When the (101) surface plane of WTi4Ge3 (space group I4/mcm) (11.3 Å film) is calculated with EV93, the DOS within ~0.2 eV of E_F is 0.883 states/eV per atom.

When the (111) surface plane of antifluorite potassium hexabromoiridate(IV) (5.9 Å film) is calculated with r2SCAN+SOC, the DOS within ~0.2 eV of E_F is 0.574 states/eV per atom.